Calculated properties

When a Zn atom (neighbours O at 1.91, 2.07, 2.21 and 2.24 Å; H at 1.68 Å; nearest metal Zn at 2.64 Å; 1.68 Å from the defect) at interstitial H (charge -1; as H on metal; nearest metals Zn at 1.7 Å, Zn at 1.7 Å, Ga at 2.6 Å, Ga at 3.0 Å and Zn at 3.4 Å) in amorphous Ga-Zn oxide (Ga:Zn = 1:1) is calculated with LAK ΔSCF on r2SCAN geometries (remark: not checked against measurements; a learned potential made the glass; the structure isn't a minimum in HSE06; usually not the lowest form at this charge; without the cell's charged background, about 0.2 eV higher per unit of positive charge), the Zn 2p BE shift vs. mean Zn BE of the defect-free film is 0.21 eV.

When a Zn atom (with a share of the trapped electrons; neighbours O at 1.94, 1.97 and 2.35 Å; nearest metal Ga at 2.39 Å; 3.24 Å from the defect) at an O vacancy holding one H (charge -1; as H on metal; the missing O was bonded to 1 In and 3 Zn; nearest metals Zn at 2.0 Å, Zn at 2.2 Å, In at 2.2 Å, Zn at 2.4 Å and Zn at 3.2 Å) in a-In–Ga–Zn–O with cation ratio In:Ga:Zn = 2:1:3 is calculated with HSE06 ΔSCF on r2SCAN geometries (remark: not checked against measurements; a learned potential made the glass; it may ionize in a larger cell; metals trap two of the electrons, and in HSE06 such forms are almost never as stable as charge +1; without the cell's charged background, about 0.2 eV higher per unit of positive charge), the Zn 2p BE shift vs. mean Zn BE of the defect-free film is -0.16 eV.

When a metal with a share of the trapped electrons at an O vacancy holding one H (charge -1; with two electrons trapped on metals) in In-Zn-O in the amorphous phase (In:Zn at. ratio 1:5) is calculated with HSE06 ΔSCF on r2SCAN geometries (remark: not checked against measurements; a learned potential made the glass; without the cell's charged background, about 0.2 eV higher per unit of positive charge; most sites may ionize in a larger cell; some sites include a lasting rearrangement of the glass; most sites are probably less stable than at charge +1), the avg. ΔBE(Zn 2p) (4 sites bonded to 2 O, vs. mean Zn BE of the defect-free film) is 0.31 eV, the chemical shift of the Zn 2p binding energy with respect to its average in the defect-free film, averaged over the 4 Zn atoms bound to 2 O and 1 H is 0.52 eV and the avg. ΔBE(Zn 2p) (13 sites bonded to 3 O, vs. mean Zn BE of the defect-free film) is -0.06 eV.

We ran LAK ΔSCF on r2SCAN geometries on a Zn atom (neighbours O at 1.89, 1.96, 2.00 and 2.08 Å; nearest metal Ga at 2.83 Å) in Ga-Zn-O in the amorphous phase (Ga:Zn at. ratio 5:1) (defect-free, quenched sample 8) (remark: not checked against measurements; a learned potential made the glass) and found that its Zn 2p BE shift vs. mean Zn BE of the defect-free film is 0.34 eV.

When a Zn atom (with a share of the trapped electrons; neighbours O at 1.92, 2.00 and 2.16 Å; nearest metal In at 2.63 Å; 1.57 Å from the defect) at an O vacancy with one H 4.1 Å away (charge -1; as H on metal; the missing O was bonded to 2 In and 2 Zn; the metals nearest to the vacant site are Zn at 1.6 Å, In at 1.8 Å, In at 2.5 Å, In at 3.1 Å and Zn at 3.3 Å) in In-Zn-O in the amorphous phase (In:Zn at. ratio 1:1) is calculated with r2SCAN ΔSCF (remark: not checked against measurements; a learned potential made the glass; metals trap two of the electrons, and in HSE06 such forms are almost never as stable as charge +1; without the cell's charged background, about 0.2 eV higher per unit of positive charge), the Zn 2p BE shift vs. mean Zn BE of the defect-free film is 0.23 eV.

When a Zn atom (neighbours O at 1.92, 1.93, 2.00 and 2.08 Å; nearest metal Zn at 2.96 Å; 2.37 Å from the defect) at interstitial H (charge +1; as a hydroxyl; nearest metals Zn at 2.4 Å, Ga at 2.4 Å, Zn at 2.6 Å, In at 2.7 Å and Ga at 2.8 Å) in a-In–Ga–Zn–O with cation ratio In:Ga:Zn = 1:1:4 is calculated with HSE06 ΔSCF on r2SCAN geometries (remark: not checked against measurements; a learned potential made the glass; includes a lasting rearrangement of the glass; without the cell's charged background, about 0.2 eV higher per unit of positive charge), the Zn 2p BE shift vs. mean Zn BE of the defect-free film is 0.62 eV.

When a defect pair of a missing N atom and a Zn-for-Al substitution in AlN (charge +2, atom: Zn with 3 N at 1.93 to 1.94 Å, part of the defect) is calculated with PBEsol ΔSCF on r2SCAN geometries (remark: such values missed their lab check, which had only other elements), the Zn 2p XPS chemical shift vs. Zn on the Al site (q = -1) is 2.19 eV.

We ran PBEsol ΔSCF on HSE06 geometries on a Zn atom (bonded to 4 O at 1.91 to 2.07 Å; 2.3 Å from the defect's centre; 1.5 Å into the amorphous HfO2 from the interface) at an O vacancy (charge +2; 3.1 Å into the amorphous HfO2 from the interface) in a stack of amorphous HfO2 on amorphous InGaZn4O7 (remark: atoms' shifts narrowly missed their lab check; one small model of the interface; includes a wider rearrangement of the stack) and found that its Zn 2p chemical shift relative to the same atom in the absence of the defect is 0.42 eV, its initial-state Zn 2p binding energy shift relative to the same atom in the defect-free structure is 0.56 eV and its final-state (screening) contribution to the Zn 2p binding energy shift relative to the same atom in the defect-free structure is -0.14 eV.

We ran PBEsol ΔSCF on r2SCAN geometries on a S-on-Zn antisite in zinc-blende ZnS (charge +2, atom: Zn with 3 S at 2.25 to 2.26 Å, 2.9 Å from the defect) (remark: such values missed their lab check, which had only other elements) and found that its ΔE_B(Zn 2p) relative to the perfect crystal is 1.25 eV.

We ran r2SCAN ΔSCF on a Zn atom (neighbours O at 1.91, 1.98 and 2.00 Å; H at 1.67 Å; nearest metal Zn at 2.86 Å; 1.67 Å from the defect) at an O vacancy holding one H (charge -1; as H on metal; the missing O was bonded to 1 In and 2 Zn; nearest metals Zn at 1.8 Å, In at 1.9 Å, Zn at 1.9 Å, In at 3.1 Å and Ga at 3.5 Å) in a-In–Ga–Zn–O with cation ratio In:Ga:Zn = 3:1:2 (remark: not checked against measurements; a learned potential made the glass; it may ionize in a larger cell; metals trap two of the electrons, and in HSE06 such forms are almost never as stable as charge +1; without the cell's charged background, about 0.2 eV higher per unit of positive charge) and found that its Zn 2p BE shift vs. mean Zn BE of the defect-free film is -0.02 eV.

When a Zn atom (neighbours O at 1.87, 1.92, 1.97 and 2.30 Å; nearest metal Ga at 2.87 Å; 2.61 Å from the defect) at an O vacancy (charge +2; the missing O was bonded to 2 Ga and 1 Zn; nearest metals Ga at 1.9 Å, Zn at 2.6 Å, Ga at 2.6 Å, Ga at 3.3 Å and Zn at 3.4 Å) in a-In–Ga–Zn–O with cation ratio In:Ga:Zn = 1:3:2 is calculated with HSE06 ΔSCF on r2SCAN geometries (remark: not checked against measurements; a learned potential made the glass; without the cell's charged background, about 0.2 eV higher per unit of positive charge), the Zn 2p BE shift vs. mean Zn BE of the defect-free film is 0.03 eV.

We ran LAK ΔSCF on r2SCAN geometries on a Zn atom (with a share of the trapped electrons; neighbours O at 1.92, 1.99 and 2.04 Å; nearest metal Zn at 2.51 Å; 1.68 Å from the defect) at an O vacancy (charge 0; the missing O was bonded to 1 In, 1 Ga and 2 Zn; nearest metals Zn at 1.7 Å, In at 1.7 Å, Zn at 1.8 Å, Ga at 2.4 Å and Ga at 3.6 Å) in a-In–Ga–Zn–O with cation ratio In:Ga:Zn = 1:4:1 (remark: not checked against measurements; a learned potential made the glass) and found that its Zn 2p BE shift vs. mean Zn BE of the defect-free film is 0.01 eV.

We ran r2SCAN ΔSCF on HSE06 geometries on a Zn atom (bonded to 4 O at 1.90 to 2.02 Å; 3.4 Å from the defect's centre; 1.9 Å into the amorphous In3GaZn2O8 from the interface) at an O vacancy with added 2 H (charge +4; 2.3 Å into the amorphous In3GaZn2O8 from the interface) in a stack of amorphous Al2O3 on amorphous In3GaZn2O8 (remark: atoms' shifts narrowly missed their lab check; one small model of the interface; includes a wider rearrangement of the stack; an unsure alignment; the passivant doesn't stay bonded at the defect; the defect has rebonded away from its first site) and found that its Zn 2p chemical shift relative to the same atom in the absence of the defect is 0.13 eV.

When a Zn atom (with a share of the trapped electrons; neighbours O at 1.95 and 2.05 Å; H at 1.69 Å; nearest metal In at 2.54 Å; 1.69 Å from the defect) at an O vacancy with one H 2.2 Å away (charge -1; as H on metal; the missing O was bonded to 2 In and 1 Zn; the metals nearest to the vacant site are Zn at 1.7 Å, In at 2.0 Å, In at 2.4 Å, Zn at 2.9 Å and Ga at 3.5 Å) in amorphous In-Ga-Zn oxide (In:Ga:Zn = 2:1:2) is calculated with LAK ΔSCF on r2SCAN geometries (remark: not checked against measurements; a learned potential made the glass; metals trap two of the electrons, and in HSE06 such forms are almost never as stable as charge +1; without the cell's charged background, about 0.2 eV higher per unit of positive charge), the Zn 2p BE shift vs. mean Zn BE of the defect-free film is 0.38 eV.

When a Zn atom (neighbours O at 1.89, 1.96 and 1.97 Å; H at 1.73 Å; nearest metal In at 2.98 Å; 1.73 Å from the defect) at interstitial H (charge -1; as H on metal; nearest metals Zn at 1.7 Å, In at 2.1 Å, In at 2.2 Å, In at 3.0 Å and In at 3.0 Å) in In-Zn-O in the amorphous phase (In:Zn at. ratio 2:1) is calculated with LAK ΔSCF on r2SCAN geometries (remark: not checked against measurements; a learned potential made the glass; usually not the lowest form at this charge; without the cell's charged background, about 0.2 eV higher per unit of positive charge), the Zn 2p BE shift vs. mean Zn BE of the defect-free film is -0.07 eV.

We ran r2SCAN ΔSCF on a Zn atom (neighbours O at 1.86, 1.94, 2.05 and 2.12 Å; nearest metal Zn at 2.71 Å; 2.72 Å from the defect) at an O vacancy (charge +2; the missing O was bonded to 2 In, 1 Ga and 1 Zn; nearest metals In at 2.1 Å, Ga at 2.4 Å, In at 2.7 Å, Zn at 2.7 Å and In at 3.5 Å) in a-In–Ga–Zn–O with cation ratio In:Ga:Zn = 2:1:1 (remark: not checked against measurements; a learned potential made the glass; without the cell's charged background, about 0.2 eV higher per unit of positive charge) and found that its Zn 2p BE shift vs. mean Zn BE of the defect-free film is -0.13 eV.

We ran LAK ΔSCF on r2SCAN geometries on a Zn atom (neighbours O at 1.88, 1.91, 2.02 and 2.41 Å; nearest metal Zn at 2.77 Å; 2.28 Å from the defect) at an O vacancy (charge +2; the missing O was bonded to 2 In and 2 Zn; nearest metals Zn at 2.3 Å, Zn at 2.3 Å, In at 2.7 Å, In at 3.0 Å and Zn at 3.0 Å) in amorphous In-Zn oxide (In:Zn = 1:2) (remark: not checked against measurements; a learned potential made the glass; without the cell's charged background, about 0.2 eV higher per unit of positive charge) and found that its Zn 2p BE shift vs. mean Zn BE of the defect-free film is 0.59 eV.

We ran HSE06 ΔSCF on r2SCAN geometries on Si on Ga's site next to Zn on Ga's site in beta-Ga2O3 (C2/m) (charge 0, on the Ga site with 4 O at 1.84 to 1.87 Å, atom: Zn with 4 O at 1.90 to 1.99 Å, part of the defect) (remark: such values missed their lab check, which had only other elements) and found that its Zn 2p XPS chemical shift vs. Zn on the Ga site (q = -1) is 0.61 eV.

We ran r2SCAN ΔSCF on a Zn atom (neighbours O at 2.00, 2.01, 2.05, 2.16 and 2.17 Å; nearest metal Zn at 2.85 Å) in a-In–Ga–Zn–O with cation ratio In:Ga:Zn = 5:1:6 (defect-free, quenched sample 5) (remark: not checked against measurements; a learned potential made the glass) and found that its Zn 2p BE shift vs. mean Zn BE of the defect-free film is -0.25 eV.

We ran LAK ΔSCF on r2SCAN geometries on a Zn atom (with a share of the trapped electrons; neighbours O at 1.99, 2.02 and 2.26 Å; nearest metal Ga at 2.41 Å; 2.09 Å from the defect) at an O vacancy (charge 0; the missing O was bonded to 2 Ga and 2 Zn; nearest metals Zn at 2.1 Å, Ga at 2.2 Å, Ga at 2.2 Å, Zn at 2.3 Å and Ga at 3.5 Å) in Ga-Zn-O in the amorphous phase (Ga:Zn at. ratio 2:1) (remark: not checked against measurements; a learned potential made the glass) and found that its Zn 2p BE shift vs. mean Zn BE of the defect-free film is -0.02 eV.

We ran PBEsol ΔSCF on HSE06 geometries on a Zn atom (bonded to 4 O at 1.88 to 2.05 Å; 2.5 Å from the defect's centre; 0.6 Å into the amorphous InGaZnO4 from the interface) at interstitial H (charge +1; 0.6 Å into the amorphous SiO2 from the interface) in a stack of a-SiO2/a-InGaZnO4 stack (remark: atoms' shifts narrowly missed their lab check; one small model of the interface) and found that its Zn 2p chemical shift relative to the same atom in the absence of the defect is 1.02 eV, its initial-state Zn 2p binding energy shift relative to the same atom in the defect-free structure is 0.97 eV and its final-state (screening) contribution to the Zn 2p binding energy shift relative to the same atom in the defect-free structure is 0.05 eV.

When a Zn atom (with a share of the trapped electrons; neighbours O at 1.94, 2.00 and 2.03 Å; nearest metal Zn at 2.45 Å; 1.77 Å from the defect) at an O vacancy (charge 0; the missing O was bonded to 4 Zn; nearest metals Zn at 1.6 Å, Zn at 1.8 Å, Zn at 1.8 Å, Zn at 2.9 Å and Zn at 3.1 Å) in a-In–Ga–Zn–O with cation ratio In:Ga:Zn = 1:3:6 is calculated with r2SCAN ΔSCF (remark: not checked against measurements; a learned potential made the glass), the Zn 2p BE shift vs. mean Zn BE of the defect-free film is -0.22 eV.

When a Zn atom (with a share of the trapped electrons; neighbours O at 1.94 and 2.10 Å; H at 1.89 Å; nearest metal Zn at 2.47 Å; 1.53 Å from the defect) at an O vacancy holding one H (charge -1; as H on metal; the missing O was bonded to 1 In and 3 Zn; nearest metals Zn at 1.5 Å, Zn at 1.9 Å, In at 2.2 Å, Zn at 2.7 Å and Zn at 2.9 Å) in In-Zn-O in the amorphous phase (In:Zn at. ratio 1:3) is calculated with HSE06 ΔSCF on r2SCAN geometries (remark: not checked against measurements; a learned potential made the glass; it may ionize in a larger cell; metals trap two of the electrons, and in HSE06 such forms are almost never as stable as charge +1; without the cell's charged background, about 0.2 eV higher per unit of positive charge), the Zn 2p BE shift vs. mean Zn BE of the defect-free film is 0.19 eV.

We ran r2SCAN ΔSCF on a defect pair of a Zn-for-Al substitution and a Ga-for-Al substitution in α-Al2O3 (charge -1, atom: Zn with 6 O at 1.94 to 2.19 Å, part of the defect) (remark: such values missed their lab check, which had only other elements) and found that its Zn 2p XPS chemical shift vs. Zn on the Al site (q = -1) is 0.00 eV, its initial-state term of ΔE_B(Zn 2p) (reference: Zn on the Al site, defect charge -1) is 0.00 eV and its final-state component of the Zn 2p CLS (vs. Zn_Al with q = -1) is 0.00 eV.

We ran LAK ΔSCF on r2SCAN geometries on a Zn atom (with a share of the trapped electrons; neighbours O at 1.99, 2.00 and 2.19 Å; nearest metal Ga at 2.44 Å; 1.75 Å from the defect) at an O vacancy (charge 0; the missing O was bonded to 1 Ga and 3 Zn; nearest metals Ga at 1.6 Å, Zn at 1.7 Å, Zn at 2.6 Å, Zn at 2.8 Å and Ga at 3.2 Å) in Ga-Zn-O in the amorphous phase (Ga:Zn at. ratio 1:5) (remark: not checked against measurements; a learned potential made the glass) and found that its Zn 2p BE shift vs. mean Zn BE of the defect-free film is 0.06 eV.

We ran r2SCAN ΔSCF on a Zn atom (neighbours O at 1.89, 1.95, 1.95 and 2.02 Å; nearest metal Zn at 2.75 Å) in Ga-Zn-O in the amorphous phase (Ga:Zn at. ratio 1:2) (defect-free, quenched sample 7) (remark: not checked against measurements; a learned potential made the glass) and found that its Zn 2p BE shift vs. mean Zn BE of the defect-free film is 0.18 eV.

We ran LAK ΔSCF on r2SCAN geometries on a Zn atom (neighbours O at 1.94, 1.98 and 2.16 Å; H at 1.60 Å; nearest metal Zn at 2.86 Å; 1.6 Å from the defect) at an O vacancy with one H 2.8 Å away (charge -1; as H on metal; the missing O was bonded to 2 Ga and 2 Zn; the metals nearest to the vacant site are Ga at 1.5 Å, Ga at 1.6 Å, Zn at 2.5 Å, Zn at 2.8 Å and Ga at 3.6 Å) in low-density non-crystalline InGaZnO4 (mass density 5.24 g/cm³) (remark: not checked against measurements; a learned potential made the glass; metals trap two of the electrons, and in HSE06 such forms are almost never as stable as charge +1; without the cell's charged background, about 0.2 eV higher per unit of positive charge) and found that its Zn 2p BE shift vs. mean Zn BE of the defect-free film is -0.47 eV.

When a Sc-for-Zn substitution in ZnSe (charge +1, atom: Zn with 4 Se at 2.43 to 2.50 Å, 4.1 Å from the defect) is calculated with PBEsol ΔSCF on r2SCAN geometries (remark: such values missed their lab check, which had only other elements), the ΔE_B(Zn 2p) relative to the perfect crystal is 0.36 eV.

When S on N's site next to Zn on Ga's site in wurtzite GaN (P63mc) (charge 0, atom: Zn with 3 N at 1.97 Å and 1 S at 2.27 Å, part of the defect) is calculated with r2SCAN ΔSCF (remark: such values missed their lab check, which had only other elements), the Zn 2p XPS chemical shift vs. Zn on the Ga site (q = -1) is 0.82 eV, the initial-state term of ΔE_B(Zn 2p) (reference: Zn on the Ga site, defect charge -1) is 1.06 eV and the final-state component of the Zn 2p CLS (vs. Zn_Ga with q = -1) is -0.24 eV.